DFT results

Crystal  Space group  System  Functional  Remark  Result
surface dissociation step CO₂* + * → CO* + O* on Al/Ni-terminated NiAl(110)  -  -  rev-vdW-DF2  not checked against measurements  Δ_rE for separately adsorbed species -0.61 eV
amorphous In-Ga-O with In:Ga = 1:1  -  O atom (neighbours Ga at 1.88 Å (which has 4 O), Ga at 2.05 Å (5 O), In at 2.27 Å (6 O), In at 2.44 Å (6 O); 3.56 Å from the defect) at interstitial H (charge -1; as H on metal; nearest metals In at 1.9 Å, In at 2.0 Å, Ga at 2.6 Å, In at 2.9 Å and Ga at 3.4 Å)  DFT-r2SCAN  not checked against measurements; a learned potential made the glass; usually not the lowest form at this charge; includes a lasting rearrangement of the glass; without the cell's charged background, about 0.2 eV higher per unit of positive charge; with the core hole its sign may differ  initial-state O 1s core-level binding energy shift relative to the O average in the defect-free film 0.27 eV; initial-state contribution to the O 1s binding energy shift, referenced to the same atom with no defect present 0.50 eV
the reaction Ti(CH3CH(CH3)O)4* → Ti(CH3CH(CH3)O)3(CH3C(CH3)O)* + H* on Al-terminated Al3Ti(110) precovered with 5.9 CH3 per nm²  -  1.87 nm² cell  r²SCAN+rVV10//rev-vdW-DF2  the same calculation in rev-vdW-DF2 missed its lab check on clean surfaces' barriers; an adsorbed state may be short-lived; the barrier may be too low, as DFT didn't follow the whole path  barrier height from the adsorbed reactant to the transition state 1.30 eV
GaP(001)-2×2:H  -  reaction Zn(CH3)2(g) + H* → ZnCH3* + CH4(g) (exchange with a surface group; the molecule's C atom bonds to the surface group's H atom, and the rest of the molecule stays on the surface) at a surface P atom, 1.18 nm² periodic cell with one H atom on every dimer  RPBE//r²SCAN+rVV10  not checked against measurements  E_a from the adsorbed state 0.90 eV; saddle-point energy relative to the separated reactants 1.27 eV; ΔE‡_rev (adsorbed products) 2.14 eV; overall kinetic barrier for reaction and desorption (largest cumulative climb between any state and a later one) 1.27 eV
dipolar dissociation (DD) channel e⁻ + SnBr₃I → I⁻ + [SnBr₃]⁺ + e⁻ (gas phase)  -  -  B2GP-PLYP-D3(BJ)//ωB97X-D3(BJ)  not checked against measurements  E_th (thermochemical, 0 K) 7.69 eV
AsIn  F-43m, cubic  Bi_As at the (111) CTB, rotational twin, defect charge q = 0  DFT-r2SCAN  not checked against measurements  ΔE_seg (site adjacent to the fault plane, nearest position, negative = segregation favored) -0.009 eV; change in fault energy per 1% of sites, estimated for a dilute random solid solution 0.0 mJ/m²
gas-phase reaction SnH3(hmds) → SnH2 + SiMe3(NHSiMe3)  -  hmds: bis(trimethylsilyl)amido  r²SCAN-D4//PBE0-D3(BJ)  not checked against measurements  ΔH_298K for the reaction 86.7 kJ mol⁻¹
3R-MoS₂  -  Re dopant on a Mo site, atoms exchanged with reservoirs of the pure elements  r²SCAN+rVV10 with HSE06 band edges  not checked against measurements  formation energy (E_F = E_g/2) 1.65 eV; most stable charge state with the Fermi level at midgap 1 e
clean alpha-Al₂O₃ (0001)  -  ordered monolayer of the carboxylic acid C3H6O2 (R-COOH → RCOO* + H*, R = ethyl, H* on a surface anion)  optB88-vdW on rev-vdW-DF2 geometries  not checked against measurements; a small difference, which magnifies errors; at one density or more, a surface atom has sunk, which raises the work function, and another form may be as low  energy change per molecule added on taking the packing density from 2.56 to 3.41 per nm² (negative if energy is released) -2.7 eV; energy change per molecule added on taking the packing density from 3.41 to 5.11 per nm² (negative if energy is released) -2.4 eV
amorphous InGaZnO_x (In/Ga/Zn molar ratio 5/1/3)  -  Zn atom (neighbours O at 1.94, 2.00, 2.02 and 2.21 Å; H at 1.69 Å; nearest metal In at 2.91 Å; 1.69 Å from the defect) at interstitial H (charge 0; as H on metal; nearest metals Zn at 1.7 Å, In at 2.2 Å, Zn at 2.6 Å, Ga at 3.0 Å and Ga at 3.2 Å)  LAK on r²SCAN geometries  a learned potential made the glass; the structure isn't a minimum in HSE06; the isotropic part lacks core polarization; this form is never the stable one in HSE06  a_iso(⁶⁷Zn) -49.6 MHz; zinc-67 principal hyperfine parameter A of smallest magnitude -27.3 MHz; ⁶⁷Zn hyperfine tensor eigenvalue of second-largest magnitude -53.5 MHz; largest-magnitude principal value of the ⁶⁷Zn hyperfine tensor -67.9 MHz
amorphous InGaZnO_x (In/Ga/Zn molar ratio 2/1/3)  -  O atom (bonded to 1 In and 3 Zn at 1.97 to 2.14 Å), pristine, quenched model 2  r²SCAN with semicore states  such values missed their lab check; a learned potential made the glass; the sign means little, as η is near 1  C_Q(¹⁷O) 2.69 MHz
CHCHCHCHC(C)O/Ir(211)  -  -  RPBE//rev-vdW-DF2  the same calculation in rev-vdW-DF2 missed its lab check  formation energy relative to CH₄(g), H₂O(g) and H₂(g) 7.69 eV
P monomer on Mo(110)  -  -  transition-state theory on RPBE with r²SCAN+rVV10's prefactor  the same calculation in r2SCAN+rVV10 missed its lab check on barriers  Γ_hop per path in the easiest direction at 25 °C 0.32 s⁻¹; Γ_hop per path in the easiest direction at 100 °C 140 s⁻¹; Γ_hop per path in the easiest direction at 250 °C 140000 s⁻¹; Γ_hop per path in the easiest direction at 400 °C 6.3e+06 s⁻¹
hydroxylated bixbyite In2O3(111), with 3.4 bridging OH per nm²  -  reaction O-H* + SnMe4 → O-SnMe3* + CH4 (first ligand exchange), 1.78 nm² cell  HSE06-D3(BJ)//r²SCAN+rVV10  r2SCAN+rVV10 missed its lab check on barriers  E_a from the adsorbed state 1.06 eV; saddle-point energy relative to the separated reactants 0.23 eV; ΔE‡_rev (adsorbed products) 1.32 eV; overall kinetic barrier for reaction and desorption (largest cumulative climb between any state and a later one) 1.06 eV
amorphous SiO2 with 4.1 OH per nm²  -  reaction O-[C5H13O2Si]* + Hf(NMe2)4 → O-Hf(NMe2)3* + [C5H13O2Si]NMe2 (Hf(NMe2)4 = tetrakis(dimethylamido)hafnium) at a full inhibitor layer of trimethoxy(propyl)silane (bound by Si(nPr)(OMe)3 + H* → SiC5H13O2* + CH4O; 2.8 per nm²), less one molecule per cell,, 1.45 nm² cell  HSE06-D3(BJ)//r²SCAN+rVV10  not checked against measurements; an unconfirmed saddle; one patch of a glass that a learned potential made; the slab has a lower form  E_TS − E(separated reactants) 1.46 eV; activation barrier relative to the adsorbed state 2.33 eV
amorphous InGaZnO₄  -  Zn atom (bonded to 4 O; 2.95 Å from the defect) at an O vacancy holding one H (charge +1; as H on metal; the missing O was bonded to 1 In, 1 Ga and 1 Zn; nearest metals Ga at 1.8 Å, Zn at 2.1 Å, In at 2.4 Å, Zn at 3.0 Å and Ga at 3.5 Å)  DFT-r2SCAN  not checked against measurements; a learned potential made the glass; includes a lasting rearrangement of the glass; without the cell's charged background, about 0.2 eV higher per unit of positive charge; with the core hole its sign may differ  initial-state Zn 1s core-level binding energy shift relative to the Zn average in the defect-free film 0.37 eV; initial-state contribution to the Zn 1s binding energy shift, referenced to the same atom with no defect present -0.07 eV